First-principles data

[PBE0-D3(BJ)/SMD//B3LYP-D4] aqueous cleavage of the Si-Si bond of SiH3-SiH3 (a cluster model of silicon) by HF2⁻ with NH4⁺, with 3 extra water molecules treated explicitly, 1 mol L⁻¹ preassembled etchant, via an associative pathway (remark: this method missed its lab check): Δ‡G at 25 °C (greatest increase from the reactants or any preceding local minimum) = 104.6 kJ mol⁻¹, log10 of the Eyring rate constant per bond (s⁻¹) at 25 °C and 1 M preassociated etchant = -5.5
[DFT (r2SCAN)] amorphous In-Ga oxide (In:Ga = 1:5), O atom (bonded to 3 Ga at 1.88 to 2.04 Å), defect-free, quenched sample 2 (remark: such values missed their lab check; a learned potential made the glass): nuclear quadrupole coupling constant C_Q of ¹⁷O = 3.68 MHz, quadrupolar asymmetry parameter ηQ = 0.62
[B2GP-PLYP-D3(BJ)//ωB97X-D3(BJ)] gas-phase ion-pair formation e⁻ + Hf(OMe)4 → Hf(OMe)3⁺ + OCH3⁻ + e⁻ (remark: not checked against measurements): thermochemical threshold at 0 K = 9.56 eV
[hybrid DFT (HSE06)] ZnInGaO4 in R3m, Si_Ga center, ordered structure, +1 charge state: Si-O bond length (3 nearest O atoms) = 1.72 Å, radial force constant kr between Si and each of its 3 nearest O neighbours = 11.3 eV/Å², separation between silicon and its 4th closest neighboring oxygen atom = 1.81 Å, Si–O stretching force constant for the 4th nearest O atom = 3.2 eV/Å², separation between silicon and its 5th closest neighboring oxygen atom = 1.83 Å, Si–O stretching force constant for the 5th nearest O atom = 2.6 eV/Å²
[r²SCAN-D4//PBE0-D3(BJ)] gas-phase reaction InCl(OH)2 → In(OH)2 + Cl (remark: not checked against measurements): bond dissociation energy at 298 K (as an enthalpy) = 359.8 kJ mol⁻¹
[HSE06 on r²SCAN geometries] amorphous In-Ga-Zn-O (In:Ga:Zn = 2:2:1), O atom (bonded to 1 In, 2 Ga and 1 Zn; to 1 In and 2 Ga without the defect; 3.43 Å from the defect) at interstitial H (charge -1; as H on metal; nearest metals Ga at 1.6 Å, In at 2.7 Å, Zn at 2.8 Å, In at 3.1 Å and Ga at 3.5 Å) (remark: such values missed their lab check; a learned potential made the glass; usually not the lowest form at this charge; includes a lasting rearrangement of the glass): nuclear quadrupole coupling constant C_Q of ¹⁷O = 3.22 MHz
[scalar-relativistic PBE0] pair of neutral Ti and Se atoms in vacuum, lowest electronic state found, relative to the separated-atom limit (remark: not checked against measurements): interaction potential at an internuclear distance of 0.25 Å = 8062.8 eV, interaction potential at an internuclear distance of 0.3 Å = 5250.7 eV, interaction potential at an internuclear distance of 0.35 Å = 3624.4 eV, interaction potential at an internuclear distance of 0.4 Å = 2560.1 eV, interaction potential at an internuclear distance of 0.45 Å = 1784.9 eV, interaction potential at an internuclear distance of 0.5 Å = 1278.0 eV
[DFT (PBEsol)] single molybdenum atom on the (0001) face of osmium (remark: the same calculation in r2SCAN+rVV10 missed its lab check on barriers): activation energy for adatom hopping along the easiest direction = 0.618 eV
[HISS] missing O atom near the interface of amorphous Al2O3 with amorphous SiO2, z = 5.4 Å into a-Al2O3 (z = 0 at interface 2), bonding neighbors: 2 Al (remark: one site in one model; a nearby site is lower; a lower state of another sort isn't counted; includes a wider rearrangement of the stack; not converged with the cell's size; a lower structure may be missing; the same calculation in HSE06 missed its lab check): (+2/0) charge transition level above the VBM of amorphous Al2O3 = 5.05 eV
[r²SCAN with semicore states] amorphous In-Ga-Zn-O (In:Ga:Zn = 1:3:6), 21 Ga atoms, quenched structure 2, no defects (remark: such values missed their lab check; a learned potential made the glass): average absolute nuclear quadrupole coupling constant C_Q of ⁷¹Ga across all sites = 19.6 MHz, magnitude of the ⁷¹Ga quadrupole coupling constant C_Q averaged over the 16 atoms with 4 O nearest neighbors = 19.3 MHz, magnitude of the ⁷¹Ga quadrupole coupling constant C_Q averaged over the 5 atoms with 5 O nearest neighbors = 20.6 MHz
[r²SCAN-D4//ωB97X-D3(BJ)] gas-phase dissociative ionization e⁻ + Si(OH)2(OMe)2 → Si(OH)(OMe)2 + OH⁺ + 2 e⁻ (remark: not checked against measurements): thermochemical threshold at 0 K = 18.61 eV
[scalar-relativistic PBE0] pair of neutral K and Pb atoms in vacuum, lowest electronic state found, relative to the separated-atom limit (remark: not checked against measurements; lacks spin-orbit coupling, which matters here): interaction potential at an internuclear distance of 1 Å = 189.3 eV, interaction potential at an internuclear distance of 1.1 Å = 128.2 eV, interaction potential at an internuclear distance of 1.2 Å = 88.17 eV, interaction potential at an internuclear distance of 1.3 Å = 61.21 eV, interaction potential at an internuclear distance of 1.4 Å = 42.74 eV, interaction potential at an internuclear distance of 1.5 Å = 29.98 eV
[PBE0-D3(BJ)//ωB97X-D3(BJ)] gas-phase dissociative ionization e⁻ + Si(O)MeCl → SiOCl + CH3⁺ + 2 e⁻ (remark: not checked against measurements): thermochemical threshold at 0 K = 13.56 eV
[PBE0-D3(BJ)/SMD//B3LYP-D4] aqueous reaction SiF3-CH3 + H2O (Si–C cleavage, low-k organosilicate cluster model), model with 2 extra explicit waters, reacting associatively in pure water (remark: this method missed its lab check): Gibbs free energy change from the separated reactants to the product complex at 25 °C = -58.9 kJ mol⁻¹
[collision theory for hard spheres 5 Å across] homogeneous gas reaction TaI5 + SiH2 → Ta(SiH2I)I4 (bond insertion) (remark: not checked against measurements; no saddle was found, and the real rate may be far lower; may be far slower at low pressure): log10 of an upper limit on the rate constant (cm³ molecule⁻¹ s⁻¹) at 100 °C in the high-pressure limit = -9.4, log10 of an upper limit on the rate constant (cm³ molecule⁻¹ s⁻¹) at 200 °C in the high-pressure limit = -9.3, log10 of an upper limit on the rate constant (cm³ molecule⁻¹ s⁻¹) at 300 °C in the high-pressure limit = -9.3, log10 of an upper limit on the rate constant (cm³ molecule⁻¹ s⁻¹) at 400 °C in the high-pressure limit = -9.3
[DFT (r2SCAN)] Mg-doped GaAs (F-43m, 3.4×10²⁰ cm⁻³, 1.56% of Ga sites substituted), neutral dopants on a regular lattice, r2SCAN cell of the dopant-free crystal (remark: not checked against measurements): computed band gap change due to dopant-induced lattice strain alone = -0.018 eV
[B3LYP-D4/C-PCM with no outer waters] neutral complex [MoCl3(OH)(H2O)2] in water, octahedral, S = 1: internuclear distance between the most positively charged H and the O bonded to it = 0.973 Å, ZPE = 173.3 kJ mol⁻¹, CN(Mo) = 6
[optB88-vdW//rev-vdW-DF2] reaction Ru(cymene)(chd)* + O* → Ru(cyclo[CH2CHCHCHCHCH])(cymene)* + OH* on Ru(10-11), chd: 1,3-cyclohexadiene, cymene: p-cymene (remark: the same calculation in rev-vdW-DF2 missed its lab check): transition-state energy relative to the separately adsorbed reactants = 1.82 eV
[PBEsol + Boltzmann transport with a constant mean free path] antiperovskite Y3TlC in Pm-3m, r2SCAN structure (remark: the same calculation in r2SCAN missed its lab check; its Fermi surface is small, so slight doping could change this greatly): apparent carrier density 1/(e·abs(⟨RH⟩)) at 295 K = 0.0446 ×10²² cm⁻³, Hall mobility at 295 K divided by the mean free path in nm = 3.83 cm² V⁻¹ s⁻¹
[transition-state theory on r²SCAN+rVV10] amorphous WO3 with 4.1 OH/nm² (model of the native oxide on W), reaction Ru(EtCp)2 → C14H17Ru* + H* (by C-H scission; Ru(EtCp)2 = bis(ethylcyclopentadienyl)ruthenium), cell footprint 1.46 nm², gas pressure set to 10 Pa (remark: this method missed its lab check on sticking probabilities; a by-product's leaving isn't counted; a higher saddle may lie on the way; an unconfirmed saddle; an upper limit; one patch of a glass that a learned potential made; the product can fall back, so it assumes a further step that takes 1 s; with estimated vibrations): log10 of the site-normalized net reaction rate in s⁻¹ at 150 °C, with competing channels neglected = -19.0, log10 of the site-normalized net reaction rate in s⁻¹ at 250 °C, with competing channels neglected = -18.1, log10 of the site-normalized net reaction rate in s⁻¹ at 350 °C, with competing channels neglected = -17.5, log10 of the site-normalized net reaction rate in s⁻¹ at 450 °C, with competing channels neglected = -17.0
[LC-ωPBE-D3(BJ)/SMD//B3LYP-D4] Ge-Ge bond-breaking step in germanium etching by aqueous F⁻ (cluster model GeH(OH)2-GeH3), associative attack at 1 molar etchant, with 3 more water molecules included explicitly (remark: this method missed its lab check; ωB97M-V's barriers for Ge and SiGe are far above those from measured etch rates): Δ‡G at 25 °C (greatest increase from the reactants or any preceding local minimum) = 135.3 kJ mol⁻¹, log10(k_Eyring/s⁻¹) per bond at 25 °C with 1 mol/L etchant = -10.9
[HSE06 on r²SCAN geometries] amorphous In-Ga-Zn-O (In:Ga:Zn = 5:1:6), O atom (bonded to 2 In and 2 Zn; 3.75 Å from the defect) at an O vacancy (charge 0; the missing O was bonded to 1 In and 3 Zn; nearest metals In at 1.5 Å, Zn at 1.8 Å, Zn at 1.9 Å, Zn at 2.6 Å and Zn at 3.0 Å) (remark: such values missed their lab check; a learned potential made the glass): nuclear quadrupole coupling constant C_Q of ¹⁷O = -2.24 MHz
[hybrid DFT (HSE06)] an O vacancy near the interface of orthorhombic Hf0.5Zr0.5O2(100) on amorphous SiO2, 3.0 Å into the orthorhombic Hf0.5Zr0.5O2 from interface 2, at a site bonded to 2 Hf + 1 Zr (remark: one site in one model; this method missed its lab check): isotropic 91Zr hyperfine splitting constant of the atom bearing the most spin density, in the +1 charge state = -118.7 MHz
[DFT (PBEsol)] WSi2, (3 3 -2) face, C11b structure, unreconstructed, vicinal to (110), third lowest-energy edge termination in PBEsol at midway chemical potentials, whose least coordinated atom is W with 5 neighbours, with 1 fewer Si atom per period than the crystal and its terraces would have (remark: not checked against measurements): γ_surf (chemical potentials midway between the pure elements' limits) = 3.1 J/m²
[B2GP-PLYP-D3(BJ)//ωB97X-D3(BJ)] gaseous SiCl2(thf), name: dichloro(tetrahydrofuran)silicon (remark: not checked against measurements): VIE = 8.27 eV, adiabatic ionization energy = 7.28 eV, adiabatic electron affinity for forming the anion as weakly bound fragments = 0.65 eV, anion VDE (anion is a weakly bound complex of fragments) = 1.65 eV
[DFT (r2SCAN)] α-Al2O3 in R-3c, H_i-Hf_Al, charge 0, C3 symmetry, local vibrational mode: the 2nd highest of 2, 2-fold degenerate: harmonic frequency shift on replacing the defect's hydrogen with deuterium = -327.7 cm^-1, H/D wavenumber ratio in the harmonic approximation on deuteration of the defect = 1.359
[RPBE//r²SCAN+rVV10] H-covered Si0.75Ge0.25(001)-2×1, reaction H* + H* → H2(g) (recombinative desorption) at the two atoms of one dimer (Si-H and Si-H), 2.41 nm² cell (remark: r2SCAN+rVV10 missed its lab check on barriers; one random arrangement of the alloy): activation energy Ea = 2.52 eV, reverse reaction barrier relative to the adsorbed product state = 0.70 eV
[hybrid DFT (HSE06)] Ba in Cmcm, r2SCAN cell and atomic positions, with b > c > a (remark: the structure isn't fully relaxed; the lattice has imaginary phonons at 295 K in one or more functionals): G/A (ballistic) across (111) = 0.206 ×10¹⁵ S/m²
[hybrid DFT (HSE06)] monoclinic HfO2 in P21/c, P_O center, charge +2, spin 1/2, on the O site with 3 Hf at a mean 2.08 Å, about C1 symmetry, nucleus: Hf with 6 O at 2.04 to 2.20 Å and 1 P at 2.50 Å, 2.5 Å from the atom with the most spin (remark: this charge is never the stable one): spin density integrated over the atom's Voronoi cell = 0.047 electrons, atomic p spin population ρp (PAW sphere) = 0.002 electrons, d-orbital spin population in the atom's PAW sphere = 0.034 electrons
[ωB97X-D3(BJ)] gaseous RuH(OC6H5)(chd)(CO)2, chd: 1,3-cyclohexadiene: permanent dipole moment = 3.92 D
[PBE0-D3(BJ)/SMD//B3LYP-D4] the aqueous cleavage of the In-O bond of [In(OH)3-OSi(OH)3]⁻ (a cluster model of a silicate of In) by HF, 3 further explicit waters, etchant at 1 mol/L, a path on which the metal first binds the new group (remark: this method missed its lab check; includes the metal's uptake of water; the metal may hold too few waters; forms with a further bridge, which can be much lower, were left out): Gibbs free energy change from the separated reactants to the product complex at 25 °C = -17.0 kJ mol⁻¹
[r²SCAN+rVV10] P(NMe2)3 adsorbed on α-cristobalite SiO2(101) with 4.9 single silanols per nm², molecular adsorption, coverage 0.61 nm⁻²: substrate deformation energy E_def,sub = 0.23 eV, deformation energy of the adsorbate = 0.09 eV, interaction energy of adsorbate and substrate frozen in their adsorbed geometries = -1.31 eV, ΔEc,nl on adsorption (nonlocal dispersion term) = -0.44 eV